First-principles data

Compound, Symmetry, Case, Method, Surface energy σ [J m⁻²]
NbNiAs, Pnma, "(101) surface, no spin", r2SCAN meta-GGA, 1.70
LiRhIn2, Fm-3m, (111) slab, DFT (PBEsol), 0.98
4H-stannic sulfide, -, (0001) slab, r2SCAN+rVV10, 0.14
Lu3Ni8Al, P6_3/mmc, "(10-10) slab, no spin", r2SCAN meta-GGA, 1.84
GdCuAl, P-62m, (21-31) slab, r2SCAN meta-GGA, 1.41
PdPt8, I4/mmm, (301) slab, r2SCAN meta-GGA, 1.67
Nd4Ti3SnO14, R-3m, (11-20) slab, r2SCAN meta-GGA, 1.23
Mn6AlGe, C2/m, (100) slab, r2SCAN meta-GGA, 1.63
tetragonal lanthanum fluoroselenide, -, (001) slab, r2SCAN meta-GGA, 0.45
Y8WNi8Bi7, F-43m, (110) slab, r2SCAN meta-GGA, 1.10
Ba24FeSn7O40, C2, (001) slab, r2SCAN meta-GGA, 0.67
BaSrLuBiO6, Pc, (110) surface, r2SCAN+rVV10, 1.42
Sc5GeTe4, I4/m, (110) surface, r2SCAN meta-GGA, 0.54
RhPS, P2_13, (100) slab, r2SCAN meta-GGA, 1.34
ZrFeSi, Pnma, (101) slab, r2SCAN+rVV10, 2.50
AcAl12, I4/mmm, (301) slab, r2SCAN meta-GGA, 1.00